Formula; Symmetry; Theory; Cell volume per atom [Å³/atom]
Sc₄IrCo₂; R-3m; DFT (PBEsol); 16.9